Crystal & Space group & Theory & Result \\
\hline
trigonal silver cobalt iridium oxide AgCoIrO$_{6}$ & P$\bar{3}$1c & r²SCAN+U & computed band gap including spin-orbit coupling 0.00 eV \\
Tl3RhO3 & P21/m & r²SCAN+rVV10 & bare plasma frequency ω$_{pl}$ 0.47 eV; rms Fermi velocity ⟨v_F²⟩^(1/2) 2.05 ×10⁵ m/s; interconnect figure of merit ρλ 528 ×10⁻¹⁶ Ω m²; plasma frequency along the direction where it is lowest 0.28 eV; ω$_{p}$,max 0.69 eV; resistivity × MFP along the best axis 282 ×10⁻¹⁶ Ω m² \\